Calculated properties

free-standing (010) slab of polar orthorhombic (Pca21) HfO₂ with 6 cation layers, polar axis along c, each face with 1 × (2 N substituted for 3 O) per 26 Å² surface cell by r2SCAN+rVV10 (remark: not checked against measurements) -> surface energy (mean of both faces, relative to the crystal and free NH3 and H2O at 0 K) 5.5 J m-2, excess energy over the bulk monoclinic (P21/c) polymorph and free NH₃ and H₂O molecules at 0 K 1549.1 meV per cation, relative energy of the parent bulk polymorph, referenced to bulk monoclinic P21/c 44.8 meV per cation, energy of the substituted film plus released H₂O minus that of the bare film plus consumed NH₃, per 3 O replaced by 2 N 5.198 eV, absolute difference in E_vac between the top and bottom surfaces 0.00 eV, change in ionization potential relative to the bare film (from the bulk VBM, averaged over both surfaces) -0.29 eV
vacuum-separated Hf₀.₅Zr₀.₅O₂ (101) slab containing 5 cation planes and constructed from the tetragonal structure (space group P42/nmc), indexed with a = 3.6 Å, b = 3.6 Å, c = 5.2 Å, alternating Hf/Zr layers, coverage of 5 H₂O per 45 Å² surface cell on each side by LDA on r2SCAN+rVV10 geometries (remark: the same calculation in r2SCAN+rVV10 missed its lab check) -> surface energy (mean of both faces, relative to the crystal and free H2O at 0 K) -1.0 J m-2, ΔE_ads per H₂O vs. the bare slab (exothermic if negative) -1.401 eV
vacuum-separated ZrO₂ (001) slab containing 6 cation layers and constructed from the monoclinic structure (space group P21/c), after adsorption of 1 NH₃ per 27 Å² on each of the two surfaces by LDA on r2SCAN+rVV10 geometries (remark: not checked against measurements) -> surface energy (mean of both faces, relative to the crystal and free NH3 at 0 K) 0.7 J m-2, relative energy ΔE taking the bulk m-phase (P21/c) and isolated NH₃ at 0 K as zero 187.1 meV per cation, ΔE_ads per NH₃ vs. the bare slab (exothermic if negative) -1.959 eV
unsupported (001) thin film of brookite-phase TiO₂ with 6 cation layers, indexed with a = 9.2 Å, b = 5.4 Å, c = 5.1 Å, 2 × (O → 2 F) per 50 Å² surface cell on each side by r2SCAN+rVV10 (remark: not checked against measurements) -> surface energy (mean of both faces, relative to the crystal and free HF and H2O at 0 K) 0.0 J m-2, reaction energy relative to the bare film per O replaced by 2 F, consuming HF and releasing H₂O (negative if favorable) -2.136 eV, absolute difference in E_vac between the top and bottom surfaces 0.26 eV, change in ionization potential relative to the bare film (from the bulk VBM, averaged over both surfaces) 0.63 eV
free-standing (112̄0)-cut membrane of corundum-structured Al₂O₃ (R3̄c) comprising 6 cationic layers, indexed with a = 4.8 Å, b = 4.8 Å, c = 13.0 Å, 1 × (O → 2 F) per 36 Å² surface cell on each side by LDA on r2SCAN+rVV10 geometries (remark: not checked against measurements) -> surface energy (mean of both faces, relative to the crystal and free HF and H2O at 0 K) 0.9 J m-2, energy relative to the bulk α (corundum, R-3c) phase and free HF and H2O at 0 K 165.8 meV per cation, reaction energy relative to the bare film per O replaced by 2 F, consuming HF and releasing H₂O (negative if favorable) -3.345 eV, absolute difference in E_vac between the top and bottom surfaces 0.00 eV